First-principles data

## Ti3As (P42/n), (110) surface, ending in Ti over Ti, TiAs, As, Ti and 2 Ti
r2SCAN results
sphere-integrated magnetic moment of the topmost titanium atoms: 0.44 μ_B